Compound & Space group & Method & Calculated E$_g$ (direct) [eV] \\
\hline
SrB$_2$O$_4$ (strontium metaborate) & #61 & HSE & 6.86 \\